* 6-layer stack of BN in Ab Ca Ab Ca Ab Bc stacking, sites lettered from the bottom, anions in capitals: optB86b-vdW (remark: not checked against measurements; this method probably binds layers somewhat too strongly) interlayer binding energy per unit area per interface 25.67 meV Å⁻²